Simulation summary

DFT-r2SCAN run on LiB in P63/mmc, #194 finished: atomic volume = 10.9 Å3/atom
r2SCAN+rVV10 run on RbBa2Bi5 in Cmc21, #36 finished: atomic volume = 39.8 Å3/atom
r2SCAN+U run on RaV4O8 in C2/m, #12 finished: atomic volume = 15.0 Å3/atom
DFT-r2SCAN run on Nb5Bi in Cmmm finished: atomic volume = 19.0 Å3/atom
DFT-r2SCAN run on ZrRhCu in Pnma finished: atomic volume = 16.1 Å3/atom
DFT-r2SCAN run on Lu7Y8WO20(O2)6 in P1 finished: atomic volume = 12.4 Å3/atom
vdW-DF-cx run on RhCu2 in P-3m1 finished: atomic volume = 12.4 Å3/atom
r2SCAN+D4 run on MoTe6O6F30 in P-1, #2 finished: atomic volume = 13.8 Å3/atom